First-principles data

Calculations on atomic N on adsorbate-free rutile TiO2(110) (coverage 0.87 per nm², reacted: NO (with O from the surface, on Ti)) with RPBE-D3//r2SCAN+rVV10 (remark: not checked against measurements; depends on the slab's thickness; other products may be lower) yield a reactive adsorption energy from the gas (negative if exothermic) of -1.70 eV.